Computed values

the intermediate in the aqueous cleavage of the Ge-Ge bond of GeH2(GeH3)-GeH3 (a cluster model of germanium) by water (helped by NH3), 3 further explicit waters, etchant at 1 mol/L, direct path with no adduct; at this point: with the bond broken and a new group on the center; B3LYP-D4/C-PCM; Ge-Ge bond distance (bond to the leaving group) 4.431 Å; length of the new Ge-O bond 1.843 Å; bond angle between the newly attached and departing groups 43 °
the reaction IrCl3* + SiI3* → IrCl2* + SiClI3* on Si-terminated IrSi(011) (axes b < a < c); optB88-vdW//rev-vdW-DF2 (remark: this method puts whole depositions too far uphill; a bond is so stretched that an adsorbate may be little more than its pieces); reaction energy for separately adsorbed reactants and products 0.81 eV
BMe3 adsorbed on α-cristobalite SiO2(101) with 2.4 OSiMe3 and 2.4 OH per nm², coverage 0.61 per nm², intact; rev-vdW-DF2//r²SCAN+rVV10 (remark: not checked against measurements; one of several forms of this termination); adsorption energy E_ads (negative = exothermic) -0.39 eV
bare Cu(111) versus amorphous Ta2O5 with 4.7 OH per nm², initial uptake of HfCl4 after the inhibitor ethanol (100 Pa; a layer with a one-molecule gap in each cell wherever it stays), precursor at 10 Pa; transition-state theory on optB88-vdW//r²SCAN+rVV10 (no better than guessing on published processes) (remark: r2SCAN+rVV10 missed its lab check on sticking probabilities; first steps on ideal surfaces, not a film's selectivity; one patch of a glass that a learned potential made; the limits are for a further step that takes 1 s or no time; the slab has a lower form; this approach missed its lab check on selectivity; uptake on Ta2O5 may be too low); lower limit of log_10[R_uptake(Cu(111))/R_uptake(Ta2O5)] at 150 °C -8.1; lower limit of log_10[R_uptake(Cu(111))/R_uptake(Ta2O5)] at 250 °C -9.6; lower limit of log_10[R_uptake(Cu(111))/R_uptake(Ta2O5)] at 350 °C -10.6; upper limit of log10(R_Cu(111)/R_Ta2O5) for uptake at 150 °C 0.0; upper limit of log10(R_Cu(111)/R_Ta2O5) for uptake at 250 °C 0.0; upper limit of log10(R_Cu(111)/R_Ta2O5) for uptake at 350 °C 0.0
wurtzite GaN with Sc on 16.7% of the cation sites, with the dopants confined to every second basal plane, stress-free, Ga40Sc8N48 cell, lowest unconstrained path found for polarization reversal in 48 formula units; r²SCAN+rVV10 (remark: not checked against measurements); ferroelectric switching energy barrier 102.6 meV per formula unit
amorphous oxide with a metal composition of In:Ga:Zn = 2:1:2, O atom (bonded to 2 In, 1 Ga and 1 Zn; 2.58 Å from the defect) at an O vacancy holding two H (charge +2; as one H on metal and a hydroxyl; the missing O was bonded to 1 In, 1 Ga and 2 Zn; nearest metals Zn at 1.8 Å, Zn at 2.0 Å, Ga at 2.2 Å, In at 2.9 Å and Zn at 3.3 Å); r2SCAN (remark: not checked against measurements; a learned potential made the glass; without the cell's charged background, about 0.2 eV higher per unit of positive charge; with the core hole its sign may differ); initial-state ΔBE(O 1s) vs. the O mean in the defect-free film 0.52 eV; initial-state chemical shift of the O 1s XPS binding energy from the same atom's defect-free value 0.56 eV
amorphous In-Ga-Zn oxide (In:Ga:Zn = 4:1:1), O atom (neighbours In at 2.09 Å (which has 5 O), In at 2.18 Å (5 O), In at 2.27 Å (5 O), In at 2.41 Å (5 O); 2.61 Å from the defect) at an O vacancy (charge 0; the missing O was bonded to 2 In and 1 Ga; nearest metals In at 1.6 Å, In at 1.8 Å, Ga at 2.8 Å, In at 3.2 Å and In at 3.9 Å), 1 eV broadening, energy scale calibrated to ZnO's measured peak; r²SCAN with half a core hole (remark: not checked against measurements; a learned potential made the glass; includes a lasting rearrangement of the glass); O K-edge σ_abs at peak 1 of 3 1.12 Mb; peak absorption cross section at the oxygen K edge (2nd peak out of 3) 1.14 Mb; O K-edge XAS peak height (absolute cross section, 3rd of 3 peaks) 0.47 Mb
amorphous In2O3, In atom (bonded to 5 O at 2.05 to 2.24 Å), defect-free, quenched sample 1; LAK on r²SCAN geometries (remark: such values missed their lab check, which had only other elements; a learned potential made the glass); ¹¹⁵In quadrupolar coupling constant C_Q -276 MHz
monoclinic HfO2 (space group P21/c, #14), S-on-O substitution, charge +2, on the O site with 3 Hf at 2.04 to 2.14 Å; r2SCAN (remark: such values missed their lab check, which had only other elements; the frozen core may make Hf's shifts 10 to 20% too large); initial-state Hf 4f ΔBE referenced to the defect-free host (1 atom, distance to defect center 2.3 Å, algebraic minimum over 2 nonequivalent sites at that distance) 0.45 eV; Hf 4f BE shift vs. defect-free bulk in the initial-state approximation (single atom 2.3 Å from the defect centre, higher-valued of 2 environments at this distance) 0.56 eV; initial-state Hf 4f BE shift vs. pristine bulk (one atom, 2.8 Å from defect center) 0.56 eV; initial-state Hf 4f BE shift vs. pristine bulk (one atom, 3.2 Å from defect center) 0.55 eV
AlB2-type MgB2; r2SCAN; a-axis length 3.0684 Å; lattice parameter c 3.5112 Å [experiment: a = 3.086, c = 3.521 Å (polycrystal, 298 K, sintered 1100 C 1 h, XRD Rietveld refinement)]
5-atom Ta cluster on hydroxylated α-Al2O3(0001), with 15.3 bridging OH per nm², unreacted with the surface; r²SCAN+rVV10 (remark: this method missed its lab check; rests on an intact structure that is metastable against reacting with the surface; the flat form isn't level); energy of the heaped or upright form less the flat-lying form -3.19 eV
OH_ads → H_ads + O_ads on the (0001) surface of cobalt; harmonic transition-state theory on r²SCAN+rVV10//rev-vdW-DF2 (remark: the same calculation in rev-vdW-DF2 missed its lab check on barriers); log₁₀ of the forward rate constant k_f (s⁻¹) at 200 °C 2.7; log₁₀ of the forward rate constant k_f (s⁻¹) at 300 °C 4.5; log₁₀ of the forward rate constant k_f (s⁻¹) at 400 °C 5.8; base-10 logarithm of the per-site reverse rate constant in s⁻¹ at 300 °C and unit coverages 3.0
AlN(0001) surface terminated by NH2 on three quarters of the top Al and by NH3 on the remaining quarter, reaction N-H* + HfCp2Cl2 → N-Hf(C5H5)Cl2* + CpH (with that N pulled off the surface, so that the unit has no bond to the surface; HfCp2Cl2 = dichlorobis(cyclopentadienyl)hafnium), 1.00 nm² cell, gas at 10 Pa; transition-state theory on rev-vdW-DF2//r²SCAN+rVV10 (remark: this method missed its lab check on sticking probabilities; a higher saddle may lie on the way; a lower path may exist; the polar slab has an unscreened field; with estimated vibrations); lg(k/s⁻¹) for the reaction starting from the adsorbed state, 250 °C -13.6
La at Ti's lattice site in an m-HfO2(010) stack between TiN(001) electrodes, excess O 3.7 nm⁻², in the electrode's outer plane at interface 1, at a site bonded to 5 N + 1 O, 9.4×10¹³ per cm²; PBEsol (remark: one site in one model; not checked against measurements); energy to form the defect with electrons exchanged at the electrode Fermi level and atoms with dhcp lanthanum and hcp titanium 1.60 eV
distorted cubic TaN(100) without adsorbates, C atom (bonded to O and 2 C) of intact adsorbed hexafluoroacetylacetone (enol), coverage 0.65 per nm²; PBEsol ΔSCF on r²SCAN+rVV10 geometries (remark: not checked against measurements; the thin slab distorts; the surface is metastable, as it has a lower form; the slab is probably too thin, so it may be 0.4 eV off); core-level C 1s binding-energy shift (relative to C bonded to O and 2 C in gaseous Hhfac, 1.23, 1.43 and 1.54 Å from its heavy neighbours, after adding the adsorbate-free surface's work function) -4.37 eV
aqueous cleavage of the Ti-N bond of Ti(OOH)(OH)2-NHTi(OH)3 (a cluster model of titanium nitride in peroxide) by HF, 3 further explicit waters, etchant at 1 mol/L, a path on which the metal first binds the new group; ωB97M-V/SMD//B3LYP-D4 (remark: this method missed its lab check; the metal has fewer neighbors than in many solids, so may react far more easily than its film; the metal may hold too few waters; ωB97M-V's barriers on metals are below measured ones; forms with a further bridge, which can be much lower, were left out); maximum Gibbs energy rise from the reactants or any minimum to a later transition state at 25 °C 33.2 kJ/mol; log10 of the Eyring rate constant per bond (s⁻¹) at 25 °C and 1 M etchant 7.0